AlPSnS [P3m1]; DD-RSH-CAM; calculated Eg^dir 1.961 eV